Computed values

- the gas-phase dissociative ionization e⁻ + Ir(CNMe) → Ir + CNMe⁺ + 2 e⁻, CNMe: methyl isocyanide: ωB97M-V//ωB97X-D3(BJ) (remark: not checked against measurements) thermochemical threshold energy at 0 K 13.95 eV
- F atom loss from gaseous CF₃CO upon electron attachment, with rearrangement of the CF₂CO⁻ fragment, parent molecule: trifluoroacetyl radical: CCSD(T)//ωB97X-D3(BJ) (remark: not checked against measurements) thermochemical threshold energy at 0 K 2.59 eV
- gas-phase dissociative ionization e⁻ + Zr(OiPr)2 → Zr(OiPr)⁺ + OiPr + 2 e⁻: B2GP-PLYP-D3(BJ)//ωB97X-D3(BJ) (remark: not checked against measurements; a ground state's spin is unsure) thermochemical threshold energy at 0 K 10.83 eV
- gas-phase dissociative ionization e⁻ + SiH2(NEt2)2 → SiH2(NEt2)⁺ + NEt2 + 2 e⁻: ωB97M-V//ωB97X-D3(BJ) (remark: not checked against measurements) thermochemical threshold energy at 0 K 10.03 eV
- the gas-phase ion-pair formation e⁻ + PtOBr → PtO⁺ + Br⁻ + e⁻: ωB97M-V//ωB97X-D3(BJ) (remark: not checked against measurements; a ground state's spin is unsure; spin-contaminated) thermochemical threshold energy at 0 K 9.15 eV
- electron-induced dipolar dissociation of gaseous AlHI into H⁻ and AlI⁺: CCSD(T)//ωB97X-D3(BJ) (remark: not checked against measurements) thermochemical threshold energy at 0 K 9.56 eV
- gas-phase DI process e⁻ + GeF₂(OH) → 2e⁻ + GeF₂⁺ + OH: ωB97M-V//ωB97X-D3(BJ) (remark: not checked against measurements) thermochemical threshold energy at 0 K 13.37 eV
- electron-induced dipolar dissociation of gaseous SnH(CF₃) into H⁻ and Sn(CF₃)⁺: B2GP-PLYP-D3(BJ)//ωB97X-D3(BJ) (remark: not checked against measurements) thermochemical threshold energy at 0 K 9.68 eV
- reaction CF₃NO(g) + e⁻ → CF₂NO(g) + F⁻(g), parent molecule: trifluoronitrosomethane: r2SCAN-D4//ωB97X-D3(BJ) (remark: not checked against measurements) thermochemical threshold energy at 0 K 0.68 eV
- gas-phase dissociative electron attachment e⁻ + SbEtCl2 → SbEtCl + Cl⁻: ωB97M-V//ωB97X-D3(BJ) (remark: not checked against measurements) thermochemical threshold energy at 0 K -0.12 eV
- gas-phase ion-pair formation e⁻ + tBuI → CH3CICH3⁺ + CH3⁻ + e⁻, parent molecule: tert-butyl iodide: B2GP-PLYP-D3(BJ)//ωB97X-D3(BJ) (remark: not checked against measurements) thermochemical threshold energy at 0 K 10.74 eV
- gas-phase dissociative electron attachment e⁻ + Mo(NtBu)(NMe2)2 → Mo(NMe2)2⁻ + NtBu: B2GP-PLYP-D3(BJ)//ωB97X-D3(BJ) (remark: not checked against measurements; the double hybrid and the other functionals disagree; a ground state's spin is unsure; spin-contaminated) thermochemical threshold energy at 0 K 4.78 eV
- the gas-phase dissociative ionization e⁻ + SiCl(NMe2)2 → SiCl(NMe2)⁺ + NMe2 + 2 e⁻: ωB97M-V//ωB97X-D3(BJ) (remark: not checked against measurements) thermochemical threshold energy at 0 K 10.43 eV
- reaction SiFBr₃(g) + e⁻ → SiBr₃(g) + F⁻(g): B2GP-PLYP-D3(BJ)//ωB97X-D3(BJ) (remark: not checked against measurements) thermochemical threshold energy at 0 K 2.96 eV
- gas-phase ion-pair formation e⁻ + Mo(NtBu)2Me → Mo(NtBu)2⁺ + CH3⁻ + e⁻: PBE0-D3(BJ)//ωB97X-D3(BJ) (remark: not checked against measurements) thermochemical threshold energy at 0 K 9.12 eV
- Cl atom loss from gaseous SiCl₂(AsH₃) upon electron attachment, with rearrangement of the SiCl(AsH₃)⁻ fragment: PBE0-D3(BJ)//ωB97X-D3(BJ) (remark: not checked against measurements) thermochemical threshold energy at 0 K 1.06 eV
- the gas-phase dissociative electron attachment e⁻ + SnPhCl3 → SnPhCl2 + Cl⁻: PBE0-D3(BJ)//ωB97X-D3(BJ) (remark: not checked against measurements) thermochemical threshold energy at 0 K 0.17 eV
- electron-induced dipolar dissociation of gaseous SnHBr₃ into Br⁻ and SnHBr₂⁺: ωB97M-V//ωB97X-D3(BJ) (remark: not checked against measurements) thermochemical threshold energy at 0 K 7.81 eV
- formation of the AsH₃⁺/NbF₅⁻ ion pair in electron collisions with free NbF₅(AsH₃) molecules: PBE0-D3(BJ)//ωB97X-D3(BJ) (remark: not checked against measurements) thermochemical threshold energy at 0 K 8.26 eV
- the gas-phase dissociative electron attachment e⁻ + MoBr(CO) → MoBr⁻ + CO: CCSD(T)//ωB97X-D3(BJ) (remark: not checked against measurements) thermochemical threshold energy at 0 K 0.02 eV
- gas-phase dissociative electron attachment e⁻ + SeH(tBu) → SeH + tBu⁻: PBE0-D3(BJ)//ωB97X-D3(BJ) (remark: not checked against measurements) thermochemical threshold energy at 0 K 2.66 eV
- reaction SnBr₂I(g) + e⁻ → SnBrI(g) + Br⁻(g): B2GP-PLYP-D3(BJ)//ωB97X-D3(BJ) (remark: not checked against measurements) thermochemical threshold energy at 0 K -1.76 eV
- gas-phase dissociative electron attachment e⁻ + nBuNH2 → nBu + NH2⁻, parent molecule: butylamine: ωB97M-V//ωB97X-D3(BJ) (remark: not checked against measurements) thermochemical threshold energy at 0 K 2.94 eV
- gas-phase dissociative electron attachment e⁻ + triaz → (CH3)2CHNNNC(CH3)2 + H⁻, parent molecule: the neutral radical of the 1,3-diisopropyltriazenido ligand: r2SCAN-D4//ωB97X-D3(BJ) (remark: not checked against measurements) thermochemical threshold energy at 0 K 1.10 eV